First-principles data

Formula & Symmetry & Functional & Result \\
\hline
BiBr$_{2}$F & Immm & vdW-DF-cx & depth of the polar well 0.0 meV per atom; barrier to reversing the polarisation 0.0 meV per atom \\
InO(OH) & Pmn21 & r²SCAN+rVV10 & depth of the polar well 14.2 meV per atom; barrier to reversing the polarisation 14.2 meV per atom \\
calcium bromide chloride & Pnma & r²SCAN+rVV10, an upper bound & depth of the polar well 0.0 meV per atom; barrier to reversing the polarisation 0.0 meV per atom \\
K$_{2}$C$_{2}$O$_{4}$·H$_{2}$O & C2/c & r²SCAN+rVV10, an upper bound & depth of the polar well 0.0 meV per atom; barrier to reversing the polarisation 0.0 meV per atom \\
Be$_{3}$Rb$_{4}$P$_{3}$Br & P-6m2 & r²SCAN+rVV10, an upper bound & depth of the polar well 0.0 meV per atom; barrier to reversing the polarisation 0.0 meV per atom \\
tungsten(VI) oxide & P6$_{3}$ & DFT-r2SCAN & depth of the polar well 17.0 meV per atom; barrier to reversing the polarisation 17.0 meV per atom \\
PbHg2Br3Cl3 & R3 & r²SCAN+rVV10 & depth of the polar well 45.2 meV per atom; barrier to reversing the polarisation 45.2 meV per atom \\
Ti$_{2}$NaSbO$_{6}$ & R3 & r²SCAN, an upper bound & depth of the polar well 86.4 meV per atom; barrier to reversing the polarisation 86.4 meV per atom \\
tetragonal zircon BVO & - & DFT-r2SCAN & depth of the polar well 0.0 meV per atom; barrier to reversing the polarisation 0.0 meV per atom \\
Nb$_{3}$Na$_{2}$RbO$_{9}$ & P3c1 & r²SCAN+rVV10, an upper bound & depth of the polar well 9.1 meV per atom; barrier to reversing the polarisation 9.1 meV per atom \\
HfMnAg$_{2}$S$_{4}$ & Pm & r²SCAN+rVV10 & depth of the polar well -1.8 meV per atom \\
Ti$_{2}$FeLiO$_{6}$ & R3 & r²SCAN+U & depth of the polar well 42.4 meV per atom; barrier to reversing the polarisation 85.0 meV per atom \\
Fe$_{3}$CrO$_{8}$H$_{4}$ & R3m & r²SCAN+rVV10, an upper bound & depth of the polar well 22.5 meV per atom; barrier to reversing the polarisation 22.5 meV per atom \\
Ge$_{5}$Te$_{4}$I$_{2}$ & Cm & optB88-vdW & depth of the polar well 8.1 meV per atom; barrier to reversing the polarisation 8.1 meV per atom \\
Tm$_{2}$GeI$_{2}$ & R-3m & vdW-DF-cx & depth of the polar well 0.0 meV per atom; barrier to reversing the polarisation 0.0 meV per atom \\
monoclinic RDP & P2$_{1}$/m & r²SCAN+rVV10 & depth of the polar well 0.0 meV per atom; barrier to reversing the polarisation 0.0 meV per atom \\